{"compound": "(10-14) MnCl2", "system": "top Mn atom (originally bonded to 5 Cl) carrying 2 CH3COO (the surface has 2 Cl fewer), 1.58 nm² supercell", "method": "r²SCAN+rVV10", "Bader charge of the Mn atom [e]": 1.46, "total Bader charge of the ligands [e]": -1.54, "outward displacement of the Mn atom [Å]": 0.05, "length of the Mn atom's shortest bond to the surface [Å]": 2.37, "number of the Mn atom's remaining bonds to the surface": 3}